Simulation summary

Crystal & Space group & Case & Functional & Density of states within about 0.2 eV of the Fermi level [states/eV per atom] & Spin polarisation near the Fermi level [%] & Largest spin moment on one atom [μB] \\
\hline
HfMnGaC & P-6m2 & spins ferromagnetic & MVS & 0.458 & -1.94 & 2.531 \\